Calculated properties

1. Ba2GeSb4S10 (space group P42/mbc), S vacancy, site 16i at 0.02 0.32 0.13, in the growth that favours it most: r2SCAN+rVV10 with HSE06 band edges (remark: further charges may be stable) formation energy with Fermi level in mid gap 0.82 eV
2. Sr4GaCN5(001) surface (space group P2_1/c), 2 Sr termination above N: DFT (r2SCAN) surface energy 0.98 J/m²
3. cubic Dy2O3, substitutional Al impurity at the Dy site, position 8a, x/a = 0, y/b = 0, z/c = 0: DD-RSH-CAM (remark: further charges may be stable; 4f levels left out) transition level above valence band (0/-2) 6.19 eV, transition level below conduction band (0/-2) 0.72 eV
4. PaRb2F7(001) surface (space group C2/c), F termination above F and Rb, from the bulk band edges: DFT (r2SCAN) electron affinity 3.84 eV